Simulation summary

Within HSE06 hybrid DFT, Li2WO4 (Fd-3m) is found to have a theoretical least direct gap of 6.39 eV. Within HSE06 hybrid DFT, K2Mg2AsP (P4mm) is found to have a theoretical least direct gap of 2.21 eV, a theoretical band gap with spin-orbit coupling of 2.11 eV, a density of 2.48 g/cm³ and an energy above competing phases of 3 meV/atom. kyanite (Al2SiO5) was studied in HSE06 hybrid DFT, where its theoretical least direct gap equals 7.82 eV. In experiments on it, the band gap is 9.4 eV (kyanite, 300 K, normal-incidence specular reflectance). Within HSE06 hybrid DFT, CaTi2O5 (Pnma) is found to have a theoretical least direct gap of 5.43 eV and a density of 3.25 g/cm³.